DFT results

[r²SCAN+D3(BJ)] Hg4SeTe3 (P3m1): computed band gap = 0.0 eV
[HSE06+D3(BJ)] gallium trichloride (No. 148), external pressure of 3 GPa: computed band gap = 5.3 eV
[r2SCAN meta-GGA] CoPdGe₄ (No. 166), under biaxial strain of -2% in the (0001) plane: computed band gap = 0.0 eV
[DFT (PBEsol)] selenium trioxide (No. 167): computed band gap = 0.8 eV